NpBa$_{2}$Se$_{2}$S$_{2}$ in I4/mmm was studied in r2SCAN+rVV10, where its size of the spin moment per neptunium atom with spin-orbit interaction included equals 2.69 μ_B.